Calculated properties

Crystal & Space group & Case & Method & Lowest zone-centre optic mode frequency (negative when imaginary) [cm-1] \\
\hline
WMoO6 & P4/nmm & +1% biaxial strain in (110), no Poisson relaxation & PET-MAD-S 1.6 (machine-learned potential) & -223.8 \\